Computed values

1. SnGaBaSb3 (#11), neutral antimony monovacancy (V_Sb) (next to 3 Sn), pure-element reservoirs, 24-atom supercell: HSE06 (remark: doubtful: it includes the strain energy of another functional's geometry) energy of formation 1.3 eV
2. Co7P4 (#187): optPBE-vdW electronic DOS in a window of about ±0.4 eV centered on the Fermi energy 1.028 states/eV per atom, spin polarization ratio near the Fermi energy -23.14 %, maximum spin magnetic moment on a single atom 0.704 μB
3. Cr2CaBa2O6 (#139): HSE06 computed widest DOS gap near the Fermi level E_F 1.683 eV, computed energy separation between the highest filled and lowest empty states 1.683 eV, maximum spin magnetic moment on a single atom 2.496 μB
4. BiPd6Mn (#123), platinum incorporated on the palladium sublattice (Pt_Pd) (next to 2 Bi, 2 Mn and 8 Pd), substitution level 1/24: r²SCAN+rVV10 (remark: doubtful: it includes the strain energy of another functional's geometry) substitution energy E_sub 0.0 eV
5. Hf2IrPd (Cmcm): PET-OMat-S (machine-learned potential) incompressibility 169 GPa
6. ordered In0.5Ga0.5Bi, thin (110)-oriented layer, thickness ≈ 13 Å, indices referred to the ordered cell, Sb substituted for the outermost Bi: PBEsol mean nearest-neighbour distance 2.835 Å, vertical height h between the lowest and highest atoms 10.62 Å, distance from a substituent to the closest unsubstituted atom of the slab 2.714 Å
7. CdTlSbBr6 (#149), neutral bromine monovacancy (V_Br), supercell size: 27 atoms: PBEsol total magnetic moment per cell 1 μB, maximum spin magnetic moment on a single atom 0.411 μB
8. GaPt6Cr (#123): r2SCAN lattice parameter a 3.907 Å, cell parameter along the c axis 7.798 Å
9. Fe2CsS3 (#12), neutral iron monovacancy (V_Fe), supercell size: 24 atoms: PBEsol+DMFT maximum long-time d-shell magnetic moment in the paramagnetic phase 1.989 μB, max. instantaneous d moment 2.567 μB
10. Ge3Zr2TiO9 (#143), gallium incorporated on the germanium sublattice (Ga_Ge) (site 2 of 3), substitution level 1/9: r²SCAN+rVV10 total magnetic moment per cell 1 μB, maximum spin magnetic moment on a single atom 0.215 μB
11. (110)-oriented CoLaSrH6 surface (#216), film thickness 10.3 Å: HSE06 maximum spin magnetic moment on a single atom 1.442 μB
12. SnCu4Ba2Ge3 (#115), neutral barium monovacancy (V_Ba), supercell size: 30 atoms: BEEF-vdW electronic DOS in a window of about ±0.4 eV centered on the Fermi energy 0.516 states/eV per atom